r2SCAN ΔSCF predicts that F on As's site in zinc-blende GaAs (space group F-43m) (charge +2, atom: As with 4 Ga at 2.39 to 2.49 Å, 4.7 Å from the defect) (remark: such values missed their lab check; one k-point can split like atoms by about 0.3 eV) has an As 3d XPS chemical shift relative to the defect-free host of 0.57 eV, an As 3d initial-state CLS vs. defect-free bulk of 0.58 eV and a ΔEB(As 3d) due to final-state effects (vs. the pristine host) of -0.01 eV.